{"compound": "4H-CSi", "system": "C-site Er, 4H polytype, quasi-cubic (k) C site, charge +3, Er relaxed off the site, like an interstitial beside a vacancy, no free-carrier scattering, 1e20 defects/cm³, averaged over directions", "method": "r²SCAN + T-matrix and Boltzmann transport", "remark": "this method missed its lab check on dopants that give free carriers; the defect's scattering is probably a little low", "lattice thermal conductivity (LTC) at T = 200 K [W/mK]": 133, "lattice thermal conductivity (LTC) at T = 400 K [W/mK]": 75.6, "lattice thermal conductivity (LTC) at T = 600 K [W/mK]": 58.1}
{"compound": "wurtzite aluminium nitride", "system": "Fe interstitial defect (Fe_i), charge +2, no free-carrier scattering, 1e20 defects/cm³, averaged over directions", "method": "PBEsol (partly with r²SCAN force constants) + T-matrix and Boltzmann transport", "remark": "the same calculation in r2SCAN missed its lab check on dopants that give free carriers; the defect's scattering is probably a little low", "lattice thermal conductivity (LTC) at T = 200 K [W/mK]": 225, "lattice thermal conductivity (LTC) at T = 400 K [W/mK]": 120, "lattice thermal conductivity (LTC) at T = 600 K [W/mK]": 83.8}